Relaxed structures from a DFT study of these cases:
- a Si vacancy with added H near the interface of HfSiO4 on Si(001)
- a Si vacancy near the interface of HfSiO4 on Si(001)

They can include metastable forms and reference structures, such as a clean host or a free molecule. Learned potentials proposed many of the starting structures, and made any amorphous part.

A periodic cell (H5Hf19O88Si122, charge +2, net moment 1 μB), relaxed in r2SCAN:
234
Lattice="10.8885 0 0 0 10.8885 0 -1.2979 0.0441 32.6726" pbc="T T T"
O 9.208 1.413 0.139
O 1.172 3.921 0.053
O 3.559 6.797 0.069
Si 0.229 5.212 0.457
Si 4.799 5.764 0.457
Si 5.616 10.238 0.491
Si 8.074 2.489 0.634
Si 7.406 8.629 0.628
Si 10.318 0.338 0.688
Si 2.245 2.867 0.737
Si 2.534 7.912 0.748
Si 9.302 4.169 1.726
Si 6.459 1.229 1.778
Si 6.424 6.86 1.803
Si 3.812 4.128 1.895
Si 3.825 9.509 1.876
Si 9.166 9.549 1.871
Si 1.011 1.398 2.04
Si 1.08 6.705 2.067
Si 5.154 2.666 3.145
Si 7.856 5.466 3.081
Si 10.526 8.15 3.21
Si 2.431 10.866 3.223
Si 10.547 2.827 3.282
Si 5.101 8.124 3.295
Si 7.833 10.89 3.272
Si 2.476 5.398 3.381
Si 6.527 4.063 4.483
Si 3.772 1.363 4.565
Si 9.194 1.4 4.59
Si 9.158 6.795 4.551
Si 1.043 9.501 4.552
Si 6.476 9.513 4.615
Si 1.048 4.076 4.677
Si 3.792 6.791 4.694
Si 7.836 2.74 5.93
Si 5.18 5.385 5.936
Si 10.54 5.465 5.939
Si 5.11 10.89 5.941
Si 10.575 10.889 5.9
Si 2.407 2.679 5.969
Si 7.831 8.141 5.952
Si 2.384 8.169 5.957
Si 1.034 1.322 7.312
Si 6.48 1.366 7.28
Si 3.788 4.043 7.298
Si 9.196 4.087 7.298
Si 1.022 6.809 7.29
Si 6.486 6.773 7.319
Si 3.747 9.53 7.305
Si 9.219 9.521 7.268
Si -0.335 2.707 8.639
Si 2.407 5.438 8.604
Si -0.321 8.165 8.644
Si 7.839 10.875 8.611
Si 5.128 2.682 8.675
Si 7.843 5.423 8.677
Si 5.1 8.15 8.651
Si 2.386 10.86 8.682
Si 3.772 1.307 10.033
Si 9.172 1.343 9.986
Si 1.054 4.084 9.957
Si 6.464 4.069 10.029
Si 3.73 6.789 10.009
Si 9.208 6.81 9.994
Si 1.035 9.488 10.036
Si 6.482 9.519 9.986
Si 2.433 2.75 11.306
Si -0.319 5.43 11.31
Si 7.835 8.162 11.337
Si -0.354 10.865 11.327
Si 7.802 2.676 11.367
Si 5.103 5.456 11.369
Si 2.373 8.108 11.419
Si 5.117 10.802 11.415
Si 1.067 1.355 12.567
Si 9.223 4.051 12.63
Si 3.753 4.106 12.738
Si 6.513 6.789 12.707
Si 9.155 9.534 12.709
Si 6.395 1.361 12.766
Si 0.994 6.74 12.765
Si 3.799 9.378 12.814
Si 2.454 0.057 13.921
Si -0.279 2.692 13.91
Si 7.84 5.351 13.998
Si 7.804 0.02 14.08
Si 2.345 5.37 14.103
Si -0.435 8.114 14.057
Si 5.078 2.778 14.155
Si 5.211 7.979 14.297
Si 0.949 9.665 15.117
Si 9.153 1.485 15.255
Si 3.593 1.465 15.438
Si 0.98 3.992 15.396
Si 9.061 6.777 15.415
Si 6.417 4.186 15.515
Si 6.348 9.701 15.48
Si 5.34 6.298 16.086
Si -0.281 0.198 16.521
Si -0.582 5.205 16.573
H 7.162 8.946 16.663
Si 8.163 2.964 16.828
Si 2.322 8.941 16.791
Si 4.749 10.892 16.787
Si 1.923 2.408 16.866
Si 7.33 7.285 16.98
H 4.244 6.278 17.092
O 0.818 1.21 17.214
O 9.192 4.179 17.198
O 3.636 9.73 17.297
H 9.937 10.271 17.566
O 0.225 5.878 17.78
O 1.648 8.081 17.89
O 8.131 2.029 18.134
O 5.243 0.759 18.155
O 2.325 2.816 18.378
O 7.636 7.272 18.557
Hf 0.586 7.044 19.257
O 4.083 7.773 19.375
Si 4.752 0.999 19.682
O -0.192 0.427 19.846
O 3.162 0.557 19.828
O 10.023 8.527 19.796
Hf 8.914 1.689 19.966
Hf 1.579 2.099 20.117
O 9.848 5.842 20.12
O 2.069 6.174 20.14
O -0.081 3.233 20.237
O 7.604 0.343 20.332
O 5.089 2.472 20.252
O 4.497 5.159 20.313
Si 3.635 6.532 20.339
O 1.459 9.188 20.273
O 8.358 3.578 20.501
Hf 8.328 7.256 20.462
Hf 3.43 9.349 20.463
Si -0.057 9.802 20.494
O 5.277 10.565 20.572
Si 9.733 4.341 20.821
Si 4.315 3.705 21.049
O 2.762 3.298 21.09
O 7.654 8.97 21.334
Si 6.722 10.376 21.505
O 7.131 6.206 21.705
O 3.687 7.462 21.704
O 1.42 1.053 22.036
O 9.383 1.616 22.119
O -0.421 9.867 22.064
O 9.936 4.706 22.4
O 9.349 7.367 22.408
O 3.224 9.928 22.402
O 4.955 3.962 22.551
O 6.963 0.603 22.687
O 5.799 9.279 22.679
Si 2.683 0.489 22.943
O 3.856 1.539 22.985
Si 8.093 1.668 23.157
Si 9.702 6.046 23.3
Hf 7.386 7.987 23.253
Hf -0.151 0.36 23.373
O 7.428 3.116 23.419
Hf 6.644 5 23.393
Hf 4.214 8.272 23.491
O 5.689 6.927 23.855
O 8.282 5.969 24.137
O 2.198 7.941 24.076
O 0.104 6.196 24.224
O 1.846 0.181 24.301
Hf 4.636 2.762 24.331
O 8.959 0.984 24.383
O 7.856 9.146 24.693
Si 1.405 6.809 24.946
O -0.21 9.963 24.982
O 5.674 1.282 25.05
O 5.692 4.433 25.207
O 2.488 5.635 25.241
O 4.005 9.338 25.246
O 3.046 3.107 25.424
Hf 1.775 9.451 25.826
Hf 8.899 10.312 25.855
Si 2.542 4.388 26.28
O 1.02 7.674 26.252
Si 5.939 1.112 26.619
Si 4.557 9.324 26.782
O 7.479 0.7 26.93
O -1.03 1.162 26.972
O 1.075 4.298 26.977
O 5.664 8.187 27.104
O 5.107 10.766 27.194
O 5.644 2.533 27.289
Hf 5.736 4.463 27.306
O 1.18 10.585 27.313
O 8.992 9.149 27.434
O 3.602 4.637 27.503
O 3.168 9.126 27.568
O 7.647 4.742 27.79
Si 0.215 0.785 27.877
O 1.156 2.022 28.415
Hf 8.414 1.112 28.715
O 5.19 6.175 28.692
Si 5.81 7.677 28.672
Hf 0.609 4.101 28.828
O 9.579 3.208 28.924
Si 8.485 8.892 28.943
Si 8.666 4.606 29.043
O 7.393 7.683 29.041
O 3.566 0.864 29.097
O -0.905 5.613 29.101
O -0.593 0.336 29.237
O 5.276 3.838 29.536
O 7.846 10.274 29.477
Si 2.331 1.705 29.607
O 4.917 8.61 29.619
Hf 3.675 5.063 29.741
O 1.633 5.724 29.673
Hf 3.347 9.805 29.734
O 7.159 2.081 29.793
O -1.07 8.519 29.849
O 2.418 3.316 29.93
O 1.626 8.769 29.974
O 7.737 4.544 30.38
Hf 0.194 7.027 30.441
Si 6.547 3.406 30.453
O 1.598 0.655 30.615
Hf 0.198 10.102 30.775
O 3.985 5.38 31.623
O 3.837 10.272 31.613
O -0.958 6.107 31.74
H 6.514 8.272 31.926
O 6.076 3.181 31.971
O -1.062 10.798 32.049
O 0.383 8.436 32.096
H 1.651 2.203 32.323

A periodic cell (H5Hf19O88Si122, charge +3), relaxed in r2SCAN:
234
Lattice="10.8885 0 0 0 10.8885 0 -1.2979 0.0441 32.6726" pbc="T T T"
O 1.169 3.882 0.098
O 3.574 6.773 0.121
O 9.222 1.377 0.181
Si 0.245 5.197 0.423
Si 4.813 5.729 0.428
Si 5.602 10.202 0.462
Si 8.091 2.47 0.625
Si 7.403 8.595 0.63
Si 10.34 0.296 0.688
Si 2.25 2.82 0.745
Si 2.525 7.893 0.722
Si 6.458 1.2 1.769
Si 9.318 4.147 1.75
Si 6.425 6.82 1.812
Si 3.821 4.093 1.897
Si 3.82 9.478 1.887
Si 9.164 9.514 1.883
Si 1.019 1.363 2.072
Si 1.071 6.689 2.069
Si 5.154 2.624 3.149
Si 7.848 5.426 3.093
Si 10.517 8.116 3.226
Si 2.427 10.816 3.247
Si 10.543 2.79 3.298
Si 5.083 8.075 3.296
Si 7.831 10.864 3.272
Si 2.462 5.354 3.366
Si 6.506 4.031 4.501
Si 3.759 1.336 4.581
Si 9.169 1.375 4.612
Si 9.136 6.766 4.566
Si 1.02 9.473 4.585
Si 6.453 9.489 4.611
Si 1.036 4.055 4.694
Si 3.755 6.765 4.706
Si 5.143 5.338 5.95
Si 10.548 10.858 5.93
Si 2.387 2.643 5.981
Si 7.808 2.705 5.96
Si 10.514 5.433 5.954
Si 2.354 8.129 5.993
Si 7.804 8.108 5.958
Si 5.09 10.844 5.955
Si 0.999 1.309 7.332
Si 6.443 1.336 7.305
Si 3.747 4.011 7.323
Si 9.159 4.071 7.316
Si 0.959 6.788 7.323
Si 6.43 6.762 7.318
Si 3.71 9.511 7.33
Si 9.157 9.505 7.285
Si 2.352 5.398 8.62
Si 5.077 2.62 8.709
Si 10.512 2.683 8.666
Si 7.791 5.405 8.687
Si 5.065 8.124 8.679
Si 10.496 8.147 8.679
Si 2.355 10.846 8.706
Si 7.788 10.839 8.659
Si 9.117 1.333 10.012
Si 6.429 4.031 10.027
Si 1 4.058 9.988
Si 3.653 6.778 9.998
Si 9.106 6.805 10.034
Si 0.961 9.501 10.036
Si 6.418 9.499 10.046
Si 3.736 1.254 10.104
Si -0.391 5.42 11.322
Si 5.007 5.395 11.335
Si 7.738 2.638 11.414
Si 2.389 2.712 11.35
Si 2.29 8.102 11.397
Si -0.416 10.854 11.368
Si 7.743 8.157 11.453
Si 5.063 10.723 11.542
Si 1.01 1.341 12.611
Si 9.14 4.068 12.64
Si 6.37 6.684 12.691
Si 0.9 6.767 12.73
Si 3.691 4.09 12.756
Si 9.113 9.547 12.787
Si 6.363 1.321 12.851
Si 3.678 9.253 12.909
Si -0.239 2.802 13.945
Si 2.353 10.897 14.018
Si 7.753 5.377 14.051
Si 2.436 5.588 14.081
Si -0.412 8.16 14.122
Si 7.822 0.045 14.204
Si 5.045 2.779 14.205
Si 3.955 7.359 14.78
H 5.749 9.004 14.816
Si 9.234 1.535 15.258
Si 1.061 4.145 15.382
Si 8.99 6.847 15.382
Si 0.996 9.601 15.363
Si 3.596 1.409 15.459
Si 6.427 4.151 15.581
Si 6.623 9.692 15.835
Si 5.47 6.219 16.324
Si -0.604 5.301 16.54
Si -0.249 0.254 16.586
Si 2.747 8.624 16.637
Si 8.216 2.985 16.809
Si 4.859 10.891 16.844
Si 1.959 2.487 16.866
Si 7.313 7.636 16.907
O 0.822 1.335 17.229
O 9.249 4.206 17.16
O 3.78 9.722 17.404
H 4.549 6.063 17.488
H 9.869 10.443 17.64
O 0.146 6.116 17.676
O 2.091 7.861 17.864
O 5.331 0.911 18.117
O 8.149 2.065 18.111
O 2.342 2.983 18.343
O 7.638 7.515 18.494
Hf 0.69 7.209 19.17
Si 4.838 1.133 19.636
O 3.219 0.755 19.681
O 10.02 8.606 19.71
O -0.225 0.531 19.801
O 4.162 7.84 19.863
Hf 8.907 1.777 19.96
O 9.87 5.942 20.03
O 1.417 9.313 20.04
Hf 1.59 2.21 20.074
O 5.181 2.575 20.231
O -0.061 3.328 20.171
O 4.448 5.165 20.201
O 2.014 6.297 20.232
Hf 3.378 9.586 20.186
O 7.584 0.435 20.305
Hf 8.342 7.335 20.371
Si -0.094 9.894 20.401
O 8.383 3.679 20.453
O 5.273 10.67 20.517
Si 3.588 6.491 20.6
Si 9.762 4.455 20.742
Si 4.346 3.765 21.006
O 2.8 3.32 21.092
O 7.689 9.047 21.287
Si 6.716 10.419 21.457
O 7.145 6.278 21.661
O 1.463 1.066 21.938
O -0.376 9.911 21.987
O 9.393 1.66 22.092
O 3.698 6.801 22.165
O 3.19 9.863 22.166
O 9.991 4.78 22.321
O 9.377 7.431 22.353
O 4.988 4.003 22.504
O 5.776 9.265 22.578
O 6.981 0.604 22.678
Si 2.72 0.438 22.812
O 3.923 1.455 22.914
Si 8.099 1.697 23.134
Si 9.745 6.105 23.232
Hf 7.427 8.038 23.194
Hf -0.121 0.395 23.308
Hf 6.671 5.074 23.34
O 7.421 3.143 23.378
Hf 4.241 8.208 23.417
O 5.805 6.984 23.916
O 8.331 5.996 24.073
O 2.18 8.027 24.06
O 1.896 0.133 24.176
Hf 4.664 2.77 24.215
O 0.134 6.232 24.181
O 8.99 1.017 24.35
O 7.876 9.203 24.645
Si 1.424 6.852 24.906
O -0.176 10.011 24.933
O 5.717 1.351 25.022
O 5.714 4.436 25.173
O 2.522 5.695 25.228
O 4.026 9.301 25.209
O 3.091 3.15 25.334
Hf 1.799 9.465 25.753
Hf 8.928 10.339 25.804
Si 2.583 4.412 26.216
O 1.036 7.705 26.227
Si 5.965 1.141 26.582
Si 4.585 9.337 26.732
O 7.497 0.695 26.901
O 1.117 4.291 26.925
O -1.011 1.187 26.953
O 5.7 8.222 27.098
O 5.101 10.8 27.125
Hf 5.771 4.47 27.221
O 5.715 2.543 27.313
O 1.213 10.598 27.275
O 9.013 9.175 27.401
O 3.634 4.62 27.467
O 3.214 9.139 27.562
Si 0.239 0.787 27.839
O 7.672 4.762 27.763
O 1.179 2.021 28.395
Si 5.83 7.681 28.648
Hf 8.431 1.118 28.672
O 5.215 6.174 28.654
Hf 0.641 4.101 28.767
O 9.608 3.229 28.889
Si 8.498 8.905 28.899
Si 8.689 4.62 29.008
O 7.414 7.693 29.026
O 3.584 0.848 29.107
O -0.88 5.632 29.073
O -0.574 0.337 29.207
O 7.868 10.285 29.457
Si 2.345 1.702 29.589
O 5.296 3.833 29.56
O 1.658 5.728 29.633
O 4.933 8.586 29.628
Hf 3.714 5.052 29.683
Hf 3.358 9.774 29.662
O 7.215 2.08 29.816
O -1.06 8.524 29.821
O 2.437 3.316 29.907
O 1.619 8.76 29.936
Si 6.588 3.411 30.437
O 7.772 4.557 30.36
Hf 0.208 7.021 30.362
O 1.595 0.666 30.608
Hf 0.209 10.102 30.728
O 3.986 5.374 31.601
O 3.812 10.225 31.604
O -0.906 6.087 31.726
H 6.52 8.228 31.935
O 6.133 3.192 31.975
O 0.41 8.418 32.069
O -1.028 10.767 32.067
H 1.641 2.151 32.327

A periodic cell (H5Hf19O88Si122, charge +3), relaxed in r2SCAN:
234
Lattice="10.8885 0 0 0 10.8885 0 -1.2979 0.0441 32.6726" pbc="T T T"
O 1.181 3.946 0.072
O 3.596 6.841 0.099
O 9.226 1.444 0.159
Si 0.241 5.245 0.43
Si 4.82 5.784 0.423
Si 5.61 10.254 0.446
Si 8.088 2.524 0.622
Si 7.418 8.658 0.607
Si 10.336 0.36 0.678
Si 2.262 2.888 0.728
Si 2.535 7.942 0.719
Si 9.318 4.202 1.734
Si 6.461 1.253 1.756
Si 6.445 6.882 1.785
Si 3.829 4.158 1.881
Si 3.829 9.539 1.877
Si 9.172 9.577 1.864
Si 1.024 1.428 2.04
Si 1.085 6.741 2.056
Si 5.17 2.7 3.131
Si 7.87 5.501 3.08
Si 2.438 0.013 3.228
Si 10.534 8.183 3.203
Si 7.842 0.038 3.255
Si 10.56 2.858 3.279
Si 5.119 8.143 3.278
Si 2.484 5.425 3.36
Si 6.535 4.097 4.482
Si 3.786 1.407 4.561
Si 9.198 1.433 4.585
Si 9.172 6.833 4.553
Si 1.045 9.537 4.556
Si 6.492 9.547 4.601
Si 1.063 4.114 4.673
Si 3.796 6.824 4.681
Si 5.122 0.032 5.923
Si 10.575 0.043 5.907
Si 7.849 2.778 5.93
Si 5.189 5.42 5.935
Si 10.553 5.502 5.937
Si 2.417 2.724 5.971
Si 2.399 8.208 5.951
Si 7.85 8.18 5.954
Si 1.043 1.366 7.309
Si 6.482 1.396 7.268
Si 3.791 4.093 7.31
Si 9.21 4.126 7.297
Si 6.494 6.819 7.313
Si 1.036 6.856 7.287
Si 3.763 9.573 7.296
Si 9.221 9.566 7.291
Si 7.827 0.04 8.63
Si -0.318 2.753 8.645
Si 2.399 5.491 8.62
Si 5.11 8.197 8.649
Si 2.408 0.019 8.671
Si 5.152 2.72 8.667
Si 7.86 5.472 8.669
Si -0.296 8.203 8.655
Si 3.757 1.367 10.043
Si 9.178 1.39 9.984
Si 1.062 4.133 9.979
Si 6.481 4.11 10.012
Si 3.756 6.85 10.024
Si 9.222 6.86 9.998
Si 6.465 9.547 10.03
Si 1.076 9.557 10.053
Si -0.351 0.023 11.322
Si 2.455 2.819 11.342
Si -0.303 5.495 11.323
Si 5.144 0.044 11.416
Si 7.826 2.741 11.357
Si 5.112 5.476 11.352
Si 2.369 8.133 11.425
Si 7.859 8.201 11.36
Si 1.082 1.387 12.551
Si 9.209 4.136 12.63
Si 6.428 6.887 12.676
Si 9.2 9.57 12.723
Si 6.433 1.421 12.781
Si 3.788 4.158 12.777
Si 1.014 6.812 12.797
Si 4.954 8.37 13.832
Si 2.419 0.08 13.939
Si -0.246 2.767 13.942
Si 7.782 5.432 14.03
Si 7.854 0.07 14.063
Si -0.363 8.215 14.113
Si 5.103 2.791 14.187
Si 2.427 5.501 14.159
Si 9.263 1.472 15.269
Si 1.15 9.581 15.296
Si 6.256 9.762 15.299
Si 3.586 1.452 15.415
Si 1.03 4.074 15.399
Si 9.09 6.815 15.371
Si 3.799 6.995 15.395
Si 6.545 4.08 15.554
H 6.954 8.777 16.357
Si -0.169 0.19 16.527
Si -0.524 5.312 16.582
Si 5.469 5.871 16.619
Si 8.315 2.972 16.813
Si 2.692 8.575 16.788
Si 4.787 10.899 16.773
Si 1.931 2.472 16.878
Si 7.376 7.22 16.969
O 9.306 4.227 17.211
O 0.838 1.28 17.254
O 3.828 9.678 17.381
O 0.271 6.211 17.647
H 10.03 10.255 17.55
H 4.954 5.56 17.975
O 5.34 0.822 18.074
O 8.197 2.034 18.095
O 2.018 8.238 18.214
O 2.342 2.941 18.352
O 7.648 7.368 18.526
Hf 0.592 7.18 19.311
O 3.159 0.638 19.6
Si 4.792 1.003 19.597
O -0.308 0.44 19.818
O 9.906 8.563 19.766
Hf 8.848 1.706 19.981
O 9.852 5.88 20.036
O 4.163 7.75 19.969
Hf 3.21 9.448 20.043
Hf 1.542 2.114 20.061
O 5.107 2.453 20.206
O -0.086 3.263 20.178
O 4.391 5.06 20.227
O 1.991 6.247 20.249
O 7.508 0.374 20.297
O 8.348 3.635 20.428
O 1.266 9.188 20.351
Hf 8.275 7.258 20.46
Si -0.235 9.837 20.51
O 5.203 10.545 20.474
Si 9.731 4.383 20.749
Si 3.559 6.394 20.671
Si 4.296 3.643 21.009
O 2.746 3.207 21.094
O 7.6 8.977 21.289
Si 6.627 10.357 21.459
O 7.064 6.212 21.689
O 1.404 0.953 21.894
O 9.331 1.65 22.094
O 3.17 9.777 22.093
O -0.621 9.908 22.07
O 3.651 6.649 22.242
O 9.942 4.722 22.327
O 9.311 7.356 22.369
O 4.937 3.893 22.503
O 5.729 9.24 22.615
O 6.916 0.574 22.656
Si 2.673 0.322 22.761
O 3.847 1.372 22.913
Si 8.03 1.664 23.13
Hf 7.346 8.007 23.241
Hf -0.183 0.381 23.344
Si 9.675 6.031 23.259
O 7.375 3.117 23.378
Hf 6.58 5.017 23.383
Hf 4.154 8.175 23.388
O 5.739 6.963 23.938
O 2.102 7.993 24.039
O 1.848 0.038 24.132
O 8.261 5.925 24.091
Hf 4.562 2.699 24.22
O 0.068 6.181 24.196
O 8.921 0.992 24.351
O 7.825 9.17 24.674
Si 1.364 6.818 24.901
O 5.668 1.324 25.023
O -0.234 10.008 24.963
O 5.624 4.383 25.173
O 2.471 5.667 25.216
O 3.973 9.241 25.192
O 3 3.111 25.344
Hf 1.75 9.433 25.759
Hf 8.868 10.327 25.827
Si 2.525 4.393 26.219
O 0.982 7.674 26.222
Si 5.913 1.115 26.587
Si 4.535 9.296 26.716
O 7.448 0.688 26.915
O -1.057 1.184 26.946
O 1.06 4.3 26.929
O 5.658 8.192 27.087
O 5.056 10.76 27.104
Hf 5.713 4.44 27.236
O 1.183 10.616 27.249
O 5.646 2.513 27.316
O 8.97 9.165 27.415
O 3.583 4.608 27.46
O 3.161 9.117 27.544
O 7.622 4.749 27.75
Si 0.202 0.792 27.826
O 1.138 2.029 28.386
Si 5.791 7.67 28.644
Hf 8.395 1.124 28.682
O 5.171 6.164 28.651
Hf 0.597 4.108 28.775
O 9.566 3.233 28.885
Si 8.456 8.906 28.917
Si 8.647 4.627 28.995
O 7.371 7.693 29.032
O 3.544 0.853 29.075
O -0.921 5.637 29.067
O -0.605 0.338 29.195
O 5.256 3.831 29.544
O 7.83 10.291 29.465
Si 2.312 1.709 29.574
O 1.62 5.733 29.638
O 4.892 8.584 29.611
Hf 3.671 5.058 29.69
Hf 3.328 9.786 29.661
O 7.176 2.092 29.814
O -1.099 8.534 29.832
O 2.403 3.321 29.898
O 1.59 8.775 29.923
O 7.729 4.574 30.345
Si 6.55 3.427 30.433
Hf 0.177 7.04 30.367
O 1.571 0.677 30.6
Hf 0.182 10.119 30.729
O 3.973 5.4 31.591
O 3.803 10.257 31.589
O -0.947 6.132 31.724
H 6.544 8.293 31.914
O 6.102 3.227 31.972
O 0.401 8.452 32.068
O -1.048 10.812 32.051
H 1.657 2.216 32.313

A periodic cell (H5Hf19O88Si122, charge -2, net moment 1 μB), relaxed in r2SCAN:
234
Lattice="10.8885 0 0 0 10.8885 0 -1.2979 0.0441 32.6726" pbc="T T T"
O 9.254 1.422 0.13
O 1.215 3.935 0.058
O 3.592 6.809 0.055
Si 4.828 5.769 0.434
Si 5.632 10.239 0.437
Si 0.257 5.218 0.459
Si 8.114 2.492 0.633
Si 7.439 8.644 0.621
Si 10.358 0.34 0.687
Si 2.288 2.881 0.749
Si 2.555 7.92 0.721
Si 9.335 4.173 1.736
Si 6.489 1.231 1.765
Si 6.46 6.863 1.789
Si 3.849 9.524 1.848
Si 3.853 4.145 1.905
Si 9.198 9.563 1.881
Si 1.05 1.404 2.043
Si 1.11 6.723 2.059
Si 7.894 5.48 3.095
Si 5.199 2.678 3.156
Si 10.565 8.167 3.229
Si 2.474 10.877 3.235
Si 7.864 0.018 3.283
Si 10.589 2.835 3.295
Si 5.133 8.14 3.276
Si 2.513 5.423 3.388
Si 6.571 4.076 4.51
Si 3.816 1.374 4.585
Si 9.234 1.415 4.613
Si 9.198 6.809 4.574
Si 1.089 9.516 4.582
Si 6.508 9.519 4.621
Si 1.09 4.092 4.692
Si 3.834 6.819 4.699
Si 10.619 0.021 5.938
Si 5.155 0.007 5.968
Si 2.453 2.7 5.995
Si 7.884 2.756 5.97
Si 5.221 5.417 5.956
Si 10.587 5.48 5.97
Si 2.44 8.188 5.996
Si 7.868 8.158 5.977
Si 6.527 1.368 7.315
Si 3.837 4.07 7.321
Si 9.245 4.109 7.347
Si 1.074 6.824 7.328
Si 9.254 9.537 7.304
Si 1.087 1.345 7.358
Si 6.531 6.791 7.362
Si 3.799 9.55 7.364
Si 2.448 0.011 8.749
Si -0.281 2.73 8.699
Si 5.181 2.705 8.693
Si 7.895 5.45 8.734
Si 2.463 5.455 8.654
Si -0.271 8.19 8.677
Si 5.158 8.168 8.72
Si 7.874 10.876 8.676
Si 9.219 1.355 10.04
Si 1.118 4.102 10.031
Si 9.252 6.862 10.05
Si 3.861 1.351 10.096
Si 6.508 4.074 10.071
Si 3.787 6.793 10.073
Si 1.084 9.51 10.084
Si 6.535 9.528 10.092
Si 7.841 2.677 11.43
Si 2.52 2.78 11.396
Si -0.268 5.477 11.358
Si 5.211 5.491 11.43
Si -0.308 10.884 11.394
Si 7.859 8.129 11.462
Si 2.445 8.157 11.467
Si 5.119 10.794 11.511
Si 1.153 1.349 12.637
Si 9.261 4.091 12.664
Si 3.835 4.168 12.821
Si 1.043 6.801 12.803
Si 9.21 9.555 12.8
Si 6.457 1.339 12.857
Si 6.387 6.932 12.857
Si 3.897 9.288 12.948
Si -0.162 2.778 13.922
Si 7.834 5.435 13.956
Si 2.476 10.857 13.996
Si 7.884 0.038 14.224
Si 5.143 2.779 14.24
Si 2.505 5.581 14.196
Si -0.315 8.203 14.16
H 5.664 9.013 14.896
Si 3.906 7.273 15.123
Si 9.32 1.551 15.283
Si 1.1 4.101 15.401
Si 9.079 6.832 15.371
Si 1.106 9.626 15.444
Si 3.653 1.378 15.482
Si 6.561 4.192 15.542
Si 6.645 9.67 15.836
Si 5.527 6.137 16.422
Si -0.502 5.337 16.538
Si -0.163 0.289 16.62
Si 2.748 8.539 16.748
Si 8.312 3.067 16.769
Si 7.346 7.601 16.832
Si 2.024 2.487 16.866
Si 4.907 10.866 16.862
O 9.363 4.255 17.248
O 0.887 1.345 17.428
O 3.852 9.691 17.564
H 9.922 10.452 17.637
O 0.295 6.221 17.656
H 4.974 5.877 17.787
O 5.3 0.944 18.139
O 8.168 2.127 18.082
O 2.146 8.188 18.272
O 2.41 3.019 18.36
O 7.632 7.491 18.467
Hf 0.591 7.213 19.261
Si 4.743 1.055 19.635
O 3.119 0.679 19.661
O 9.901 8.594 19.748
O -0.339 0.5 19.828
Hf 3.194 9.428 19.763
Hf 8.813 1.779 19.911
Hf 1.489 2.119 19.907
O 9.807 5.919 20.002
O -0.149 3.287 20.114
O 4.14 7.775 20.175
O 7.511 0.418 20.279
O 5.064 2.483 20.291
O 4.3 5.085 20.256
O 1.909 6.29 20.332
Hf 8.239 7.309 20.314
O 1.266 9.286 20.264
O 5.192 10.57 20.45
O 8.3 3.681 20.459
Si -0.239 9.883 20.467
Si 9.702 4.423 20.704
Si 3.474 6.398 20.753
Si 4.182 3.66 21.012
O 2.647 3.2 21.072
O 7.579 9.006 21.232
Si 6.613 10.388 21.399
O 7.034 6.248 21.643
O 1.354 0.987 21.882
O 3.146 9.788 22.041
O -0.626 9.924 22.038
O 9.312 1.693 22.1
O 9.957 4.755 22.283
O 3.563 6.564 22.345
O 9.273 7.386 22.351
O 4.845 3.93 22.509
O 6.899 0.578 22.63
O 5.725 9.266 22.58
Si 2.641 0.32 22.685
O 3.809 1.381 22.916
Si 7.991 1.688 23.101
Si 9.638 6.053 23.21
Hf 7.319 8.027 23.154
Hf -0.203 0.426 23.274
Hf 6.521 5.081 23.29
Hf 4.088 8.233 23.262
O 7.269 3.112 23.355
O 5.714 6.986 23.862
O 8.229 5.891 24.041
O 2.043 8.016 24.005
O 1.833 0.036 24.085
Hf 4.583 2.695 24.177
O 0.016 6.195 24.187
O 8.872 1.013 24.339
O 7.827 9.14 24.649
Si 1.318 6.838 24.872
O -0.25 10.043 24.932
O 5.674 1.303 25.004
O 3.957 9.209 25.14
O 5.617 4.405 25.173
O 2.42 5.687 25.216
O 3.018 3.136 25.313
Hf 1.725 9.454 25.686
Hf 8.847 10.333 25.763
Si 2.526 4.403 26.195
O 0.943 7.704 26.19
Si 5.9 1.097 26.566
Si 4.515 9.261 26.665
O 7.438 0.688 26.914
O -1.06 1.189 26.945
O 1.069 4.273 26.928
O 5.641 8.154 27.041
O 5.06 10.72 27.063
Hf 5.706 4.421 27.193
O 1.21 10.647 27.194
O 5.604 2.49 27.295
O 3.584 4.621 27.439
O 8.983 9.193 27.389
O 3.156 9.1 27.512
O 7.628 4.703 27.725
Si 0.206 0.778 27.807
O 1.128 2.015 28.394
O 5.197 6.139 28.638
Si 5.802 7.648 28.599
Hf 8.409 1.091 28.666
Hf 0.601 4.095 28.774
O 9.571 3.201 28.885
Si 8.481 8.892 28.885
Si 8.646 4.592 28.977
O -0.925 5.606 29.048
O 7.39 7.679 28.964
O 3.537 0.846 29.052
O -0.585 0.291 29.171
O 5.247 3.8 29.549
O 7.843 10.261 29.46
Si 2.31 1.694 29.572
O 1.619 5.715 29.634
O 4.916 8.566 29.57
Hf 3.686 5.043 29.695
Hf 3.355 9.774 29.653
O 7.174 2.072 29.769
O -1.083 8.501 29.806
O 2.41 3.307 29.886
O 1.624 8.775 29.917
O 7.722 4.548 30.32
Si 6.55 3.393 30.427
Hf 0.178 7.011 30.402
O 1.576 0.67 30.603
Hf 0.199 10.096 30.736
O 3.977 5.386 31.58
O 3.858 10.254 31.55
O -0.945 6.087 31.716
H 6.567 8.289 31.922
O 6.123 3.18 31.96
O 0.405 8.418 32.049
O -1.041 10.787 32.034
H 1.694 2.226 32.327
